Within HSE06 hybrid DFT, HfN3TaV (P-6) is found to have a calculated VBM–CBM gap of 0.00 eV.
CuMoRh2 (I4/mmm) was studied in DFT (PBEsol), where its orientation-averaged ρλ product equals 9.317 10⁻¹⁶ Ω m², its basal-plane ρλ equals 10.33 10⁻¹⁶ Ω m², its ρ × λ parallel to the c axis equals 7.786 10⁻¹⁶ Ω m², its Voigt-Reuss-Hill Poisson ratio ν_VRH equals 0.320, its polycrystalline longitudinal sound velocity equals 6.082 km/s and its polycrystalline transverse sound velocity equals 3.127 km/s.
Within r2SCAN meta-GGA, Mo5Nb2Ta (I4/mmm) is found to have a V/N of 16.4 Å³ per atom.
Within PET-OMat-S (machine-learned potential), Mg2MoO8Sc2W (C2/m) (+1.5% strain along the [010] axis, no transverse cell relaxation) (remark: not the ground state; doubtful: it relaxed to a cell whose proportions differ from the given one's by over 8%; without LO-TO splitting) is found to have a highest-frequency Γ mode without LO–TO splitting of 577 cm-1.
Within HSEsol, CGe3Sn6 (R3m) (at 3 GPa) is found to have a mean density of states in a window of roughly ±0.2 eV centred on E_F of 0.106 states/eV per atom.
Al2Cu2S3Se (C2) (+2% [010] uniaxial strain) was studied in HSE06 hybrid DFT, where its wavenumber of the lowest-lying optical phonon at the Brillouin zone centre (negative if imaginary) equals 73.70 cm-1.
Within SevenNet-l3i5 (machine-learned potential), CsK2Nb2O8Y (P-3m1) is found to have a formation energy of -2.58 eV/atom.
Within r2SCAN meta-GGA, BaCd2O3 (P-3m1) (remark: doubtful: two programs disagree under PBEsol) is found to have a directionally averaged lattice thermal conductivity κ_L at room temperature of 2.875 W/(m K), a lattice thermal conductivity perpendicular to the c axis at room temperature of 2.684 W/(m K) and a κ_l,avg (300 K, no isotope scattering) of 2.887 W/(m K).
CLaMo2Si2 (P4/mmm) (+2.4% [110] uniaxial strain) was studied in r2SCAN meta-GGA (remark: without LO-TO splitting), where its highest-frequency Γ mode without LO–TO splitting equals 493 cm-1.
Within DFT (PBEsol), MgSiO3 (Ibam) is found to have a wavenumber of the lowest-lying optical phonon at the Brillouin zone centre (negative if imaginary) of 17.97 cm-1.
Within HSE06 hybrid DFT, Mg4SSe3 (Cm) is found to have a calculated lowest direct bandgap of 3.742 eV.
TiPtCu (P4/nmm) was studied in MACE-MPA-0 (machine-learned potential), where its single-crystal elastic constant C44 equals 70.41 GPa and its Voigt-Reuss-Hill Poisson ratio ν_VRH equals 0.362.
Within r2SCAN meta-GGA, CdLa10Mg (I4/mmm) is found to have a formation energy of -0.07 eV/atom.
Within PET-MAD-S 1.6 (machine-learned potential), Zr2V2SnGe (Imma) is found to have a bulk modulus K of 126 GPa.
Bi2Sb2S2TeSe3 (Cm) was studied in rVV10, where its bulk modulus K equals 36 GPa.
MoNi (Pmma) was studied in HSE06 hybrid DFT (remark: doubtful: it includes the strain energy of another functional's geometry), where its formation energy equals 0.13 eV/atom.